At the HSE level, the Ti_Mo× defect (site 1 of 2) in Mo₂TiWTe₈ in P1, #1 (24-atom host supercell) shows a density of states within about 0.4 eV of the Fermi energy of 0.417 states/eV per atom.